Calculated properties

Within r2SCAN+U, MgMn6O12 (Cc) is found to have a formation energy per atom of -2.0 eV atom⁻¹.
Within r2SCAN+rVV10, BiCuC2O6 (P-1, #2) is found to have a formation energy per atom of -1.3 eV atom⁻¹.
AuCuNiSe (Cmmm, #65) was studied in r2SCAN+rVV10, where its formation energy per atom equals 0.0 eV atom⁻¹.
Ag2TaSbO6 (Pbca) was studied in r2SCAN+rVV10, where its formation energy per atom equals -1.7 eV atom⁻¹.
PaRbS3 (Cmcm, #63) was studied in HSEsol, where its formation energy per atom equals -1.7 eV atom⁻¹.
SrO (P63/mmc) (no spin) was studied in DFT-r2SCAN, where its formation energy per atom equals -2.9 eV atom⁻¹. When SrO (Fm-3m) is measured, the formation enthalpy is -592 kJ/mol (298 K).
CoMn2S3 (R-3m) was studied in r2SCAN+rVV10, where its formation energy per atom equals -0.8 eV atom⁻¹.
Ge2IrO6 (P21/c) was studied in DFT-r2SCAN, where its formation energy per atom equals -1.5 eV atom⁻¹.
Within r2SCAN+rVV10, Rh2MgSb2 (P3m1, #156) (no spin) is found to have a formation energy per atom of -0.5 eV atom⁻¹.
InCu5Te4 (P1, #1) was studied in r2SCAN+rVV10, where its formation energy per atom equals -0.1 eV atom⁻¹.
Within DFT-r2SCAN, Mg3Mn2N4 (C2/m) is found to have a formation energy per atom of -0.7 eV atom⁻¹.
RuSr2IO6 (P-1, #2) was studied in DFT-r2SCAN, where its formation energy per atom equals -1.8 eV atom⁻¹.
Within r2SCAN+rVV10, MgSb2SiTe6 (Pnma, #62) is found to have a formation energy per atom of -0.2 eV atom⁻¹.
Within DFT-r2SCAN, Mo3InN5 (Cm, #8) is found to have a formation energy per atom of -0.4 eV atom⁻¹.
Y2MgZrSe6 (P2/c) (no spin) was studied in r2SCAN+rVV10, where its formation energy per atom equals -1.8 eV atom⁻¹.
Within DFT-r2SCAN, VSn (P6/mmm) is found to have a formation energy per atom of -0.1 eV atom⁻¹.
Within DFT-r2SCAN, RuO2 (Pbcn) is found to have a formation energy per atom of -1.1 eV atom⁻¹. In experiments on RuO2 (P42/mnm), the formation enthalpy is -72.8 kcal/mol (298 K).
IrCu2O4 (P-1, #2) was studied in DFT-r2SCAN, where its formation energy per atom equals -0.7 eV atom⁻¹.
InSc2N3 (P-3m1, #164) was studied in DFT-r2SCAN, where its formation energy per atom equals -1.4 eV atom⁻¹.
Mg2Ag2SiO5 (P2_1/m, #11) was studied in DFT-r2SCAN, where its formation energy per atom equals -2.1 eV atom⁻¹.
SrCaAu2As2 (P-6m2) was studied in r2SCAN+rVV10, where its formation energy per atom equals -1.0 eV atom⁻¹.
Within DFT-r2SCAN, Ti3N4 (Cmcm, #63) is found to have a formation energy per atom of -1.6 eV atom⁻¹.
Ca4NiO5 (Imm2) was studied in r2SCAN+U, where its formation energy per atom equals -2.8 eV atom⁻¹.
Within DFT-r2SCAN, La2CeTh4O13 (P1) is found to have a formation energy per atom of -4.0 eV atom⁻¹.